Calculations on LaNb3S6 (P6_322) (temperature: 900, carriers: holes, doping: 19) with DFT (r2SCAN) yield an AMSET p-type PF_best/PF_worst at 900 K and the optimal doping for the best axis of 7.7, a peak p-type ZT at 900 K with an assumed lattice thermal conductivity of 0.98, a valence-band deformation potential of 2.1 eV and a high-frequency dielectric constant used as input to AMSET of 11.3.